Computed values

| Compound | Symmetry | System | Method | Remark | Result |
|---|---|---|---|---|---|
| amorphous AlOF | - | reaction Al* + 3 F* + HNMe2(g) → Al vacancy + AlF2(NMe2)(g) + HF(g) at a top Al atom (originally bonded to 4 F and 2 O), in a rebuilt form of the surface, 1.39 nm² cell | rev-vdW-DF2//r²SCAN+rVV10 | r2SCAN+rVV10 missed its lab check on which materials etch; one site of one small amorphous model | total reaction energy per atom removed 5.51 eV |
| the gas-phase ligand exchange Co(tmeda)Cl2 + BH3 → CoH(tmeda)Cl + BH2Cl | - | tmeda: tetramethylethylenediamine | collision-limit rate theory on ωB97M-V//ωB97X-D3(BJ) | not checked against measurements; no saddle was found, and the real rate may be far lower | upper bound on log10(k∞/cm³ molecule⁻¹ s⁻¹) at 100 °C -19.6; upper bound on log10(k∞/cm³ molecule⁻¹ s⁻¹) at 200 °C -17.1; upper bound on log10(k∞/cm³ molecule⁻¹ s⁻¹) at 300 °C -15.4; upper bound on log10(k∞/cm³ molecule⁻¹ s⁻¹) at 400 °C -14.2 |
| cleavage of fluorine from surface-bound AlCl₂F, with AlCl₂ and F both staying adsorbed, on Al₃Ta(110) terminated by aluminum | - | - | optB88-vdW//rev-vdW-DF2 | the same calculation in rev-vdW-DF2 missed its lab check; the top lies below the separated reactants or products | forward activation barrier from the adsorbed reactant 0.69 eV; transition-state level on the energy profile, with the gas-phase reactant as zero -1.70 eV |
| Zn₀.₆₇Mg₀.₃₃O, layered hexagonal, buckling suppressed by constraint, Be dopant on 8.33% of cation sites | - | σ = 0, single SQS configuration, Zn₂₈Mg₁₆Be₄O₄₈ | r²SCAN+rVV10 | not checked against measurements | a-axis lattice parameter 3.370 angstrom; lattice constant c 4.388 angstrom |
| gaseous MoSF | - | name: fluorosulfidomolybdenum | ωB97M-V//ωB97X-D3(BJ) | - | E(cation//cation) − E(cation//neutral) -0.24 eV |
| ordered Hf₀.₅Zr₀.₅O₂ | No. 7 | S-on-O substitution (S_O), polar orthorhombic, layer-by-layer Hf/Zr ordering on (001), defect charge +2, O site (nearest neighbors: 2 Hf at 2.04–2.13 Å, 1 Zr at 2.17 Å) | DFT (r2SCAN) | such values missed their lab check | defect-induced change in the 1s binding energy of one oxygen atom 4.4 Å from the center of the defect (initial-state model, relative to the perfect crystal) 0.56 eV; defect-induced change in the 1s binding energy of one oxygen atom 4.5 Å from the center of the defect (initial-state model, relative to the perfect crystal) 0.45 eV |
| vacancy-compensated La-doped Pca2₁ HfO₂, La on 6.25% of cation sites and vacancies on 1.56% of O sites | - | σ = 0, single SQS configuration, Hf₃₀La₂O₆₃ | r²SCAN+rVV10 | not checked against measurements | a-axis lattice parameter 5.263 angstrom; lattice constant b 5.043 angstrom; lattice constant c 5.090 angstrom |
| a shorted capacitor of tetragonal (P4mm) PbTiO3 (001) between Pt(001) electrodes | - | 17 cation planes thick, ending in PbO, fcc Pt strained to fit the film, abrupt single-domain model, with Sr in place of all the outermost cations at its top interface, polarized away from the top interface, planes counted from the interface that the polarization points away from | r²SCAN+rVV10 | not checked against measurements | N(EF) in cation plane 13 6.4e-05 per eV per cation; N(EF) in cation plane 14 0.0013 per eV per cation; N(EF) in cation plane 15 0.0033 per eV per cation; N(EF) in cation plane 16 0.021 per eV per cation; N(EF) in cation plane 17 0.11 per eV per cation |
| a-InGaO (In:Ga = 1:5) | - | O atom (neighbours Ga at 1.82 Å (which has 4 O), Ga at 1.87 Å (4 O), Ga at 1.91 Å (3 O); 2.91 Å from the defect) at an O vacancy (charge +1; the missing O was bonded to 4 Ga; nearest metals Ga at 1.9 Å, Ga at 2.1 Å, Ga at 2.4 Å, Ga at 2.4 Å and Ga at 3.2 Å) | HSE06 on r²SCAN geometries | not checked against measurements; a learned potential made the glass; this form is never the stable one in HSE06 | A_iso(¹⁷O) -84.0 MHz; smallest-magnitude ¹⁷O A-tensor principal component -74.0 MHz; intermediate-magnitude principal component of the oxygen-17 hyperfine interaction -75.0 MHz; largest-magnitude ¹⁷O A-tensor principal component -103 MHz |
| a-SiO₂ (normal density, bond-switching model) | - | reaction Si-O + H2O → Si-OH + H-O of one molecule with one Si-O bond, at the bond site of the lowest-energy saddle point identified | PBE0-D3(BJ) on r²SCAN+rVV10 geometries | barely checked against measurements; the glass is a bond-switching model; probably about 0.2 eV too low, to judge by coupled cluster on molecules; the attacked bond doesn't fully break | barrier to reaction from the molecule's energetically most favourable state beside the bond 0.91 eV |
| Cu | No. 225 | substitutional Zn atom (Zn_Cu) | DFT (PBEsol) | this method missed its lab check | triply degenerate eigenvalue of the elastic dipole tensor (> 0 for dilatation of the crystal) 1.9 eV |
| substitutional N at the Ni site 1.4 Å below the Al-terminated NiAl(100) surface | - | N displaced from the lattice site after relaxation | RPBE on rescaled rev-vdW-DF2 geometries | the same calculation in rev-vdW-DF2 missed its lab check on pure metals | seg. energy (ref. like site at depth 4.3 Å, negative favors this site) -2.35 eV |
| reaction Ru(CH2CHCHCH2)(PhEt)(g) + 2 N2H4(g) → Ru(s) + PhEt(g) + 4 HCN(g) + 5 H2(g) | - | PhEt: ethylbenzene | ωB97M(2) with measured sublimation enthalpies | the same calculation in ωB97M-V missed its lab check | reaction enthalpy at 298 K 2.28 eV |
| the gas-phase dissociative electron attachment e⁻ + SiMe3F → SiMe3 + F⁻ | - | - | PBE0-D3(BJ)//ωB97X-D3(BJ) | not checked against measurements | thermodynamic threshold energy at 0 K 3.39 eV |
| clean AlN(101̄0) surface | - | etch step COF2(g) → COF (on 1 Al and 1 N) + F (on 1 Al) (COF2 breaking its C-F bond), simulation cell of 0.93 nm² | r²SCAN+rVV10 | charges from the smooth valence density | total Bader charge of the gas-derived atoms in the adsorbed product state -0.68 e |
| gas-phase reaction TiCp2Me2 + HF → TiCpMe2F + CpH | - | - | ωB97M-V//PBE0-D3(BJ) | not checked against measurements; the barrier from the reactants' complex may be much higher | enthalpy of activation at 298 K (one step, relative to separated reactants) 69.1 kJ/mol; activation Gibbs energy ΔG‡ at 298 K and 1 bar for a single step, with separated reactants as the zero of energy 109 kJ/mol; activation Gibbs energy ΔG‡ at 500 K and 1 bar for a single step, with separated reactants as the zero of energy 137 kJ/mol; activation Gibbs energy ΔG‡ at 700 K and 1 bar for a single step, with separated reactants as the zero of energy 165 kJ/mol |
| gaseous ReOCl3 | - | name: trichlorooxorhenium | r²SCAN-D4//ωB97X-D3(BJ) | not checked against measurements | VIE 8.75 eV; IP_ad 8.60 eV; electron affinity at the fixed neutral geometry 2.09 eV; adiabatic electron affinity (EA_a) 2.36 eV; negative-ion vertical detachment energy 2.65 eV |
| Σ3 (110) twist grain boundary in L12 Al3Sc | - | - | r²SCAN + Landauer transport | this method missed its lab check on pure metals' clean boundaries | RA 2.20 fΩ m²; average probability of electron reflection 55.7 %; areal Landauer conductance 0.2532 ×10¹⁵ S/m² |
| sigma-3 asymmetric tilt grain boundary (111̄)/(1̄1̄5) with tilt axis [11̄0] in fcc Ag | - | - | LAK + Landauer transport | the same calculation in r2SCAN missed its lab check; a lower structure may exist; may depend on the cell's size; the boundary is a wide layer | RA 0.137 fΩ m²; average probability of electron reflection 10.6 %; areal Landauer conductance 0.7764 ×10¹⁵ S/m² |
| Ge(100)-(2×1), with one H on each dimer atom | - | reaction Ge-H* + SiH2Cl2 → Ge-SiH2Cl* + HCl, 1.28 nm² cell, gas at 10 Pa | transition-state theory on HSE06-D3(BJ)//r²SCAN+rVV10 | r2SCAN+rVV10 missed its lab check on sticking probabilities; with estimated vibrations | decadic logarithm of the rate coefficient in s⁻¹ for reaction out of the adsorbed state at 250 °C -3.4 |
| the gas-phase dissociative electron attachment e⁻ + TaH2Cl → TaHCl⁻ + H | - | - | B2GP-PLYP-D3(BJ)//ωB97X-D3(BJ) | not checked against measurements; a ground state's spin is unsure | thermodynamic threshold energy at 0 K 1.80 eV |
| gas-phase silyl group transfer between WCl₅ and SiHCl₃ producing W(SiCl₃)Cl₄ and HCl | - | - | PW6B95-D3(BJ)//ωB97X-D3(BJ) (ωB97X-V for some structures) | not checked against measurements; strong spin-orbit coupling is left out | ΔH‡(298 K) relative to separated reactants on the doublet surface 121.2 kJ/mol |
| amorphous Al2O3 with 7.2 OH per nm² | - | F atom (in ClF; bonded to Cl) of reacted ClF3 (split into ClFO (with O from the slab, with no bond to the surface) and 2 × F (on Al)), coverage 0.90 per nm² | r²SCAN on r²SCAN+rVV10 geometries | one small patch, and a learned potential made the glass; the surface is metastable, as it has a lower form; other products may be lower; less sure, as electrons probably drifted into a level that the hole pulls down | q_Bader(F) with the core hole (hole charge included) 0.11 e; adsorbate Bader electron gain in the core-hole state (overstates charge transfer) 0.43 |
| InGaZnO₄ in the amorphous state | - | Zn atom (bonded to 4 O; 3.51 Å from the defect) at an O vacancy (charge 0; the missing O was bonded to 1 In and 2 Ga; nearest metals Ga at 1.9 Å, In at 2.2 Å, Ga at 3.0 Å, In at 3.0 Å and Zn at 3.5 Å) | DFT (r2SCAN) | not checked against measurements; a learned potential made the glass; includes a lasting rearrangement of the glass; with the core hole its sign may differ | initial-state chemical shift of the Zn 1s binding energy from its mean in the defect-free film 0.11 eV; Zn 1s binding energy shift without final-state effects, relative to the same atom in the absence of the defect 0.21 eV |
| Mo in place of one Ta atom 4.6 Å below the Ta(110) surface | - | - | rev-vdW-DF2 | - | Mo height above the topmost atoms of the clean surface -4.60 angstrom; off-site relaxation distance of molybdenum 0.02 angstrom; Mo–Ta nearest-neighbour distance 2.81 angstrom; q_Bader(Mo) -0.55 e; maximum host-atom displacement Δr_max 0.07 angstrom |
| O-vacancy defect in an a-Ga-Zn-O film composition of Ga:Zn = 1:5 (atomic) | - | averaged over sites, Fermi level at EC, chemical potential from ½O₂ | hybrid DFT (HSE06) | a learned potential made the glass; not checked against measurements | formation energy in charge state +2 4.18 eV; formation energy in charge state 0 3.43 eV |
| monoclinic HfO₂ | - | Co-on-Hf substitution (Co_Hf), total spin moment of 5 μB in the 0 charge state and 4 μB in the -1 charge state | DD-r²SCAN | the same atoms are lower as another defect; such values missed their lab check | effective phonon energy ħΩ in charge state 0, along the 0/-1 configuration coordinate 27 meV; relaxation energy in charge state -1, from the equilibrium geometry of charge state 0 1.38 eV; Huang–Rhys factor in charge state -1, starting from the geometry of charge state 0 41; effective phonon energy ħΩ in charge state -1, along the 0/-1 configuration coordinate 29 meV; PL FWHM (0 K, electron capture, initial charge 0) 0.54 eV |
| TiN(001)/amorphous Al₂O₃/TiN(001) with an excess of 5.2 O atoms nm⁻² | - | O vacancy (3.8 Å into the amorphous Al2O3 from the electrode's outer plane; nearest its centre are Al at 2.1 Å, O at 2.4 Å and O at 2.4 Å) in a stack | PBEsol on r²SCAN geometries | atoms' shifts narrowly missed their lab check; one small model of the interface; the stack has a lower, rebuilt form | initial-state Al 2p XPS shift produced by the defect at a single atomic site 2.7 Å from its center 0.55 eV; defect-induced O 1s core-level binding energy shift (initial-state approximation, single atom at 2.8 Å from the defect centre, lower-valued of 2 groups there) -0.94 eV; initial-state O 1s core-level shift (CLS) in binding energy due to the defect for a single atom at 2.8 Å from its centre (higher in value of 2 inequivalent sites there) 0.36 eV; initial-state Al 2p XPS shift produced by the defect at a single atomic site 2.8 Å from its center 0.09 eV; defect-induced O 1s core-level binding energy shift (initial-state approximation, single atom at 2.9 Å from the defect centre, lower-valued of 2 groups there) 0.15 eV; initial-state O 1s core-level shift (CLS) in binding energy due to the defect for a single atom at 2.9 Å from its centre (higher in value of 2 inequivalent sites there) 0.32 eV |
| CH3NCH2CHN(CH3)CH3 adsorbed on Ni/Si-terminated NiSi(111) | - | - | RPBE//rev-vdW-DF2 | the same calculation in rev-vdW-DF2 missed its lab check | energy of formation from CH₄(g), NH₃(g) and H₂(g) 5.96 eV |
| gas-phase dissociative ionization e⁻ + SnCl2(OMe) → SnCl2 + OCH3⁺ (rearranged) + 2 e⁻ | - | - | ωB97M-V//ωB97X-D3(BJ) | not checked against measurements | thermodynamic threshold energy at 0 K 8.43 eV |
| gas-phase reaction Al(NMe2)3 + H2S → Al(NMe2)2(SH) + HNMe2 | - | - | r²SCAN-D4//PBE0-D3(BJ) | not checked against measurements | enthalpy change of the reaction at 298 K -28.5 kJ/mol |
| the gas-phase protolysis MoO2Cl2 + (CH3)3CNH2 → MoO2((CH3)3CNH)Cl + HCl | - | - | transition-state theory with Eckart tunneling on ωB97M-V//ωB97X-D3(BJ) | this method missed its lab check on rates | log₁₀ of the second-order rate constant (cm³ molecule⁻¹ s⁻¹) in the infinite-pressure limit at 100 °C -20.9; log₁₀ of the second-order rate constant (cm³ molecule⁻¹ s⁻¹) in the infinite-pressure limit at 200 °C -19.7; log₁₀ of the second-order rate constant (cm³ molecule⁻¹ s⁻¹) in the infinite-pressure limit at 300 °C -19.0; log₁₀ of the second-order rate constant (cm³ molecule⁻¹ s⁻¹) in the infinite-pressure limit at 400 °C -18.4 |